Calculations on Sc2AsSe (#59) with DFT-PBEsol yield a frequency of the lowest Γ-point optical mode (negative values denote imaginary frequencies) of 87.68 1/cm.